Calculated properties

CaLaPt2As2 in P-3m1 by HSE06 (remark: without LO-TO splitting) => highest phonon wavenumber at q = 0 (without LO–TO splitting) 217 cm^-1
Lu₃GeSe₂ in Immm, #71 by PET-OMAD-S (machine-learned potential) (remark: without LO-TO splitting) => highest phonon wavenumber at q = 0 (without LO–TO splitting) 183 cm^-1
CaRhGe₃ in I4mm, #107 by PBEsol (remark: without LO-TO splitting) => highest phonon wavenumber at q = 0 (without LO–TO splitting) 260 cm^-1
SrBaO4 in C2/m by r2SCAN+D3(BJ)-ATM (remark: without LO-TO splitting) => highest phonon wavenumber at q = 0 (without LO–TO splitting) 919 cm^-1
Ti2NiAl3 in R-3m by HSE06 (remark: doubtful: a missing or small moment may come from starting with too little spin, or none; without LO-TO splitting) => highest phonon wavenumber at q = 0 (without LO–TO splitting) 538 cm^-1
HgCu in P6̄m2, #187 by PBEsol (remark: without LO-TO splitting) => highest phonon wavenumber at q = 0 (without LO–TO splitting) 198 cm^-1
CuScSe₂ in P3m1, #156 by PBEsol (remark: doubtful: it relaxed to a cell whose proportions differ from the given one's by over 8%; without LO-TO splitting) => highest phonon wavenumber at q = 0 (without LO–TO splitting) 302 cm^-1
In₃P₂ in P3̄m1, #164 by PBEsol (remark: without LO-TO splitting) => highest phonon wavenumber at q = 0 (without LO–TO splitting) 215 cm^-1